- Hf–O bond cleavage in Hf(OH)3-OHf(OH)3 (a cluster model of HfO2) by HF2⁻ in aqueous solution, 6 extra explicit H2O, [etchant] = 1 M, incoming ligand coordinates to the metal first: LC-ωPBE-D3(BJ)/SMD//B3LYP-D4 (remark: this method missed its lab check; the metal has fewer neighbors than in many solids, so may react far more easily than its film; the metal may hold too few waters; ωB97M-V's barriers on metals are below measured ones; forms with a further bridge, which can be much lower, were left out) Gibbs energy barrier at 25 °C (largest rise from the reactants or any minimum reached first) 57.5 kJ/mol, log10 of the Eyring rate per bond in s⁻¹ (25 °C, 1 mol/L of etchant) 2.7
- NH3-assisted hydrolysis of the Si–H bond of the silicon cluster model Si(SiH3)F2-H in aqueous solution, associative pathway, 3 additional explicit waters, etchant concentration 1 mol/L: PBE0-D3(BJ)/SMD//B3LYP-D4 (remark: this method missed its lab check) Gibbs energy barrier at 25 °C (largest rise from the reactants or any minimum reached first) 50.3 kJ/mol, log10 of the Eyring rate per bond in s⁻¹ (25 °C, 1 mol/L of etchant) 4.0
- aqueous H2O2–HF oxidation of the Ge–H bond of GeH(SiH3)2–H as a molecular model of SiGe, 3 additional explicit water molecules, 1 M preassociated etchant, single-step oxidation: LC-ωPBE-D3(BJ)/SMD//B3LYP-D4 (remark: this method missed its lab check; B3LYP-D4 and ωB97M-V disagree, so the saddle may be misplaced; ωB97M-V's barriers for Ge and SiGe are far above those from measured etch rates) Gibbs energy barrier at 25 °C (largest rise from the reactants or any minimum reached first) 167.3 kJ/mol, log10 of the Eyring rate per bond in s⁻¹ (25 °C, 1 mol/L of preassociated etchant) -16.5
- aqueous cleavage of the Si-P bond of SiH2(OH)-PH2 (a cluster model of phosphorus-doped silicon) by acid hydrolysis with H3O⁺, microsolvated by 3 additional H2O, c(etchant) = 1 mol/L, direct path without an adduct: PBE0-D3(BJ)/SMD//B3LYP-D4 (remark: this method missed its lab check; probably too high, as the hydronium must stay beside the bond) Gibbs energy barrier at 25 °C (largest rise from the reactants or any minimum reached first) 65.4 kJ/mol, log10 of the Eyring rate per bond in s⁻¹ (25 °C, 1 mol/L of etchant) 1.3
- neutral hydrolysis of the B–O bond of the borosilicate glass model cluster B(OH)2–OSi(OH)3 in water, neat H₂O, associative path, 6 added explicit H₂O: PBE0-D3(BJ)/SMD//B3LYP-D4 (remark: this method missed its lab check) Gibbs energy barrier at 25 °C (largest rise from the reactants or any minimum reached first) 36.5 kJ/mol, log10 of the Eyring rate per bond in s⁻¹ (25 °C, in pure water) 6.4
- the aqueous cleavage of the In-N bond of InF2(H2O)-NHIn(OH)2(H2O) (a cluster model of InN) by H3PO4, 3 further explicit waters, etchant at 1 mol/L, a path on which the metal first binds the new group: PBE0-D3(BJ)/SMD//B3LYP-D4 (remark: this method missed its lab check; the metal has fewer neighbors than in many solids, so may react far more easily than its film; the metal may hold too few waters; ωB97M-V's barriers on metals are below measured ones; forms with a further bridge, which can be much lower, were left out) Gibbs energy barrier at 25 °C (largest rise from the reactants or any minimum reached first, even off the path) 74.2 kJ/mol, log10 of the Eyring rate per bond in s⁻¹ (25 °C, 1 mol/L of etchant) -0.2
- Si-N cleavage reaction in silicon nitride wet etching by aqueous OH⁻ (model cluster SiF3-N(SiH3)2), 1 additional explicit water molecule(s), etchant 1 mol/L, associative pathway: PBE0-D3(BJ)/SMD//B3LYP-D4 (remark: this method missed its lab check; with so few waters the barrier may be far off; ωB97M-V's Si-N barriers are far below those from measured etch rates) Gibbs energy barrier at 25 °C (largest rise from the reactants or any minimum reached first) 86.2 kJ/mol, log10 of the Eyring rate per bond in s⁻¹ (25 °C, 1 mol/L of etchant) -2.3
- the aqueous cleavage of the B-O bond of B(OH)2-OSi(OH)3 (a cluster model of borosilicate glass) by HF, 1 further explicit water, etchant at 1 mol/L, an alternative to the lowest path found, associative path: PBE0-D3(BJ)/SMD//B3LYP-D4 (remark: this method missed its lab check) Gibbs energy barrier at 25 °C (largest rise from the reactants or any minimum reached first) 73.6 kJ/mol
- aqueous F⁻-assisted H2O2 oxidation of the Si-Si bond of Si(SiH3)3-SiH3, a cluster model for silicon, 3 additional explicit waters, 1 M preassociated etchant, alternative (not the lowest) path, multistep oxidation: r2SCAN-D4/SMD//B3LYP-D4 (remark: this method missed its lab check) Gibbs energy barrier at 25 °C (largest rise from the reactants or any minimum reached first) 64.4 kJ/mol
- aqueous Si–N hydrolysis of the Si(OH)3-NHSiH3 cluster model of SiN_x with water as the attacking species, neat H₂O, associative path, 4 added explicit H₂O: ωB97M-V/C-PCM//B3LYP-D4 (remark: this method missed its lab check; ωB97M-V's Si-N barriers are far below those from measured etch rates) Gibbs energy barrier at 25 °C (largest rise from the reactants or any minimum reached first) 89.9 kJ/mol, log10 of the Eyring rate per bond in s⁻¹ (25 °C, in pure water) -3.0
- In–O cleavage reaction In(OH)2(H2O)–OSi(OH)3 + H2O2 in water (indium silicate cluster model, O–O bond unbroken), 3 extra explicit H2O, [etchant] = 1 M, incoming ligand coordinates to the metal first: ωB97M-V/C-PCM//B3LYP-D4 (remark: this method missed its lab check; a structure keeps a stray imaginary mode; the metal has fewer neighbors than in many solids, so may react far more easily than its film; the metal may hold too few waters; ωB97M-V's barriers on metals are below measured ones; forms with a further bridge, which can be much lower, were left out) Gibbs energy barrier at 25 °C (largest rise from the reactants or any minimum reached first) 45.7 kJ/mol, log10 of the Eyring rate per bond in s⁻¹ (25 °C, 1 mol/L of etchant) 4.8
- the aqueous cleavage of the Si-O bond of Si(CH3)F2-OSiH3 (a cluster model of a low-k organosilicate) by acid hydrolysis with H3O⁺, 3 further explicit waters, etchant at 1 mol/L, an alternative to the lowest path found, associative path: r2SCAN-D4/SMD//B3LYP-D4 (remark: this method missed its lab check; probably too high, as the hydronium must stay beside the bond) Gibbs energy barrier at 25 °C (largest rise from the reactants or any minimum reached first) 90.1 kJ/mol
- reaction of the F⁻ anion with Sc(OH)F(H2O)–OSc(OH)2(H2O) (model compound for Sc2O3) that cleaves the Sc–O linkage in water, alternative path (not the lowest found) with the incoming ligand adding to the metal first, 3 extra explicit waters, 1 M etchant: LC-ωPBE-D3(BJ)/SMD//B3LYP-D4 (remark: this method missed its lab check; the metal has fewer neighbors than in many solids, so may react far more easily than its film; the metal may hold too few waters; ωB97M-V's barriers on metals are below measured ones; forms with a further bridge, which can be much lower, were left out) Gibbs energy barrier at 25 °C (largest rise from the reactants or any minimum reached first) 35.9 kJ/mol
- aqueous cleavage of the Si-P bond of SiH2(OH)-PH2 (a cluster model of phosphorus-doped silicon) by F⁻ with NH4⁺, associative route in 1 M pre-associated etchant with 3 extra explicit solvent waters: r2SCAN-D4/SMD//B3LYP-D4 (remark: this method missed its lab check) Gibbs energy barrier at 25 °C (largest rise from the reactants or any minimum reached first) 43.2 kJ/mol, log10 of the Eyring rate per bond in s⁻¹ (25 °C, 1 mol/L of preassociated etchant) 5.2
- Si-Si bond oxidation by H2O2 in water (silicon cluster model SiH2(SiH3)-SiH3), microsolvated by 4 additional H2O, etchant at 1 M, multistep oxidative route, not the lowest identified: PBE0-D3(BJ)/SMD//B3LYP-D4 (remark: this method missed its lab check; a structure keeps a stray imaginary mode) Gibbs energy barrier at 25 °C (largest rise from the reactants or any minimum reached first) 113.1 kJ/mol
- acidic hydrolysis of Ge(OH)3-OSiH3 (model cluster for the oxide of SiGe) at its Ge–O bond using H3O⁺ in aqueous medium, associative pathway, 6 additional explicit waters, etchant concentration 1 mol/L: ωB97M-V/C-PCM//B3LYP-D4 (remark: this method missed its lab check; probably too high, as the hydronium must stay beside the bond) Gibbs energy barrier at 25 °C (largest rise from the reactants or any minimum reached first) 49.3 kJ/mol, log10 of the Eyring rate per bond in s⁻¹ (25 °C, 1 mol/L of etchant) 4.2
- reaction of HF with GeH(SiH3)2–OH (model compound for SiGe) that cleaves the Ge–O linkage in aqueous solution, associative pathway, 3 additional explicit waters, etchant concentration 1 mol/L: PBE0-D3(BJ)/SMD//B3LYP-D4 (remark: this method missed its lab check) Gibbs energy barrier at 25 °C (largest rise from the reactants or any minimum reached first) 61.9 kJ/mol, log10 of the Eyring rate per bond in s⁻¹ (25 °C, 1 mol/L of etchant) 2.0
- Si-N cleavage reaction in silicon nitride wet etching by aqueous H2PO4⁻ (model cluster Si(OH)2F-NHSiH3), associative pathway, 3 additional explicit waters, etchant concentration 1 mol/L: PBE0-D3(BJ)/SMD//B3LYP-D4 (remark: this method missed its lab check; ωB97M-V's Si-N barriers are far below those from measured etch rates) Gibbs energy barrier at 25 °C (largest rise from the reactants or any minimum reached first) 36.0 kJ/mol, log10 of the Eyring rate per bond in s⁻¹ (25 °C, 1 mol/L of etchant) 6.5
- the aqueous cleavage of the Ti-N bond of TiF3-NH2 (a cluster model of the oxidised surface of a nitride of Ti) by HCl, 3 further explicit waters, etchant at 1 mol/L, its parts already together, a path on which the metal first binds the new group: ωB97M-V/SMD//B3LYP-D4 (remark: this method missed its lab check; the metal has fewer neighbors than in many solids, so may react far more easily than its film; the metal may hold too few waters; ωB97M-V's barriers on metals are below measured ones) Gibbs energy barrier at 25 °C (largest rise from the reactants or any minimum reached first) 64.5 kJ/mol, log10 of the Eyring rate per bond in s⁻¹ (25 °C, 1 mol/L of preassociated etchant) 1.5
- Si–Si bond rupture by HF in an aqueous medium for silicon modeled as SiH3-SiH3, with 6 extra explicit water molecules and 1 M etchant, via an associative route other than the lowest route identified: DLPNO-CCSD(T)/CBS//B3LYP-D4 plus ωB97M-V/SMD solvation (remark: this method missed its lab check; rough, as a constrained structure stands in for a saddle) Gibbs energy barrier at 25 °C (largest rise from the reactants or any minimum reached first) 121.5 kJ/mol
- Si(CH2Cl)(CH3)2-OSiH3 (cluster model of a silylated oxide or low-k film) undergoing Si-O bond cleavage by F⁻ in water, associative pathway, 3 additional explicit waters, etchant concentration 1 mol/L: LC-ωPBE-D3(BJ)/SMD//B3LYP-D4 (remark: this method missed its lab check) Gibbs energy barrier at 25 °C (largest rise from the reactants or any minimum reached first) 93.8 kJ/mol, log10 of the Eyring rate per bond in s⁻¹ (25 °C, 1 mol/L of etchant) -3.6
- Si-O bond-breaking step in wet etching of low-k OSG (modeled by the Si(CH3)F2-OSiH3 cluster) by aqueous F⁻, associative pathway, 3 additional explicit waters, etchant concentration 1 mol/L: LC-ωPBE-D3(BJ)/SMD//B3LYP-D4 (remark: this method missed its lab check; rough, as its top isn't a saddle) Gibbs energy barrier at 25 °C (largest rise from the reactants or any minimum reached first) 85.3 kJ/mol, log10 of the Eyring rate per bond in s⁻¹ (25 °C, 1 mol/L of etchant) -2.1
- Si–N bond cleavage in Si(NH2)2(OH)-NHSiH3 (silicon nitride cluster model) via acid hydrolysis with aqueous H3O⁺, with 2 extra explicit water molecules and 1 M etchant, via an associative route other than the lowest route identified: LC-ωPBE-D3(BJ)/SMD//B3LYP-D4 (remark: this method missed its lab check; the vibrations don't confirm a saddle; ωB97M-V's Si-N barriers are far below those from measured etch rates) Gibbs energy barrier at 25 °C (largest rise from the reactants or any minimum reached first) 72.6 kJ/mol
- hydrolysis of the Si–O bond in the SiO2 cluster model Si(OSiH3)(OH)2-OSiH3 by H2O in aqueous solution, cluster-continuum, 1 added explicit waters, pure H2O, addition–elimination via an adduct: DLPNO-CCSD(T)/CBS//B3LYP-D4 plus ωB97M-V/SMD solvation (remark: this method missed its lab check) Gibbs energy barrier at 25 °C (largest rise from the reactants or any minimum reached first) 123.1 kJ/mol, log10 of the Eyring rate per bond in s⁻¹ (25 °C, in pure water) -8.8